{"compound": "monoclinic Ge₃Si₃N₈", "space_group": "Pm", "system": "point defect Sn_Si (site 2 of 3), 1 in 6", "method": "SevenNet-l3i5 (machine-learned potential)", "substitution energy [eV]": 3.9}
{"compound": "monoclinic Ge₂SiN₄", "space_group": "Pm", "system": "point defect Sb_Ge (site 2 of 4), 1 in 8", "method": "r2SCAN+rVV10", "remark": "doubtful: it includes the strain energy of another functional's geometry", "substitution energy [eV]": 4.1}
{"compound": "hunchunite (Au₂Pb)", "system": "point defect Bi_Pb, 1 in 8", "method": "DFT-PBEsol", "remark": "doubtful", "substitution energy [eV]": -0.2}
{"compound": "SnGe4STe4", "space_group": "Cm", "system": "Bi substituting for Te (site 4 of 4), 1 in 12", "method": "DFT-PBE", "remark": "doubtful: it includes the strain energy of another functional's geometry", "substitution energy [eV]": 0.9}
{"compound": "trigonal TaMoS₂Te₂", "space_group": "P3m1", "system": "point defect As_S (next to 3 Mo), 1 in 8", "method": "rev-vdW-DF2", "remark": "doubtful: the cells may differ in a second way, such as a distortion that only some of them made, so their differences needn't come from the stated change", "substitution energy [eV]": 1.5}
{"compound": "tetragonal Na₂Li₂Ba₃SrH₁₂", "space_group": "P4̄m2", "system": "point defect Mg_Li, 1 in 4", "method": "MACE-MPA-0 (machine-learned potential)", "substitution energy [eV]": 0.4}
{"compound": "zincblende gallium nitride", "space_group": "F4̄3m", "system": "point defect Sn_Ga, 1 in 16", "method": "PBE+D3(BJ)", "remark": "doubtful: it includes the strain energy of another functional's geometry", "substitution energy [eV]": 2.2}
{"compound": "cubic SnOS", "space_group": "P2₁3", "system": "point defect N_O, 1 in 16", "method": "DFT-PBE", "substitution energy [eV]": 4.1}
{"compound": "monoclinic Pb₅SSe₄", "space_group": "C2/m", "system": "point defect Sb_Pb (site 1 of 3), 1 in 15", "method": "AM05", "remark": "doubtful: it includes the strain energy of another functional's geometry", "substitution energy [eV]": 1.4}
{"compound": "rhombohedral Ti₂CO", "space_group": "R3̄m", "system": "point defect N_C, 1 in 7", "method": "DFT-PBE", "remark": "doubtful: it includes the strain energy of another functional's geometry", "substitution energy [eV]": -1.7}
{"compound": "tetragonal CdGa₂GeN₄", "space_group": "I4̄", "system": "point defect In_Cd, under +1.5% of biaxial strain in the (001) plane, 1 in 4", "method": "DFT (LDA)", "remark": "doubtful: it includes the strain energy of another functional's geometry", "substitution energy [eV]": 0.2}
{"compound": "ScInSiGeO7", "space_group": "P1", "system": "P substituting for O (site 2 of 7), 1 in 21", "method": "DFT (LDA)", "remark": "doubtful: it includes the strain energy of another functional's geometry", "substitution energy [eV]": 5.9}